With r²SCAN with spin–orbit coupling, we obtain for monoclinic Na2Cr2SbS6 (C2/m) a Cr orbital moment for magnetization along [1 0 −0.01] of -0.018 μB and an orbital magnetic moment of chromium with spins along the b axis of -0.018 μB. With r²SCAN with spin–orbit coupling, we obtain for hexagonal WCo2 (P6_3/mmc) an orbital moment of W for c-axis magnetisation of -0.020 μB. Calculations on orthorhombic VRh5Pt6 (Immm) with r²SCAN with spin–orbit coupling yield a vanadium orbital moment m_orb for S ∥ a of 0.028 μB and an orbital magnetic moment of vanadium with spins along the b axis of 0.002 μB. Calculations on tetragonal TiFePd14 (P4/mmm) with r²SCAN with spin–orbit coupling yield an orbital moment of Fe for c-axis magnetisation of 0.054 μB and an iron orbital moment m_orb for S ∥ a of 0.063 μB. With r²SCAN with spin–orbit coupling, we obtain for Ni4RuPt3 (C2/m) a Ru orbital moment for magnetization along [1 0 0.72] of 0.092 μB and an orbital magnetic moment of ruthenium with spins along the b axis of 0.071 μB. With r²SCAN with spin–orbit coupling, we obtain for trigonal AlSnIrO6 (P-31c) an orbital moment of O for c-axis magnetisation of 0.015 μB and an orbital magnetic moment of oxygen with spins along [1 −1 0] of 0.015 μB. With r²SCAN with spin–orbit coupling, we obtain for tetragonal CrRh5Zn4 (P4/mmm) an orbital moment of Cr for c-axis magnetisation of 0.009 μB and a chromium orbital moment m_orb for S ∥ a of 0.004 μB. With r²SCAN with spin–orbit coupling, we obtain for orthorhombic VCoNiIr (Pmmm) an orbital magnetic moment of vanadium with spins along the b axis of -0.018 μB, an orbital magnetic moment of nickel with spins along the b axis of 0.001 μB, an orbital magnetic moment of iridium with spins along the b axis of 0.049 μB and an orbital moment of V for c-axis magnetisation of -0.026 μB.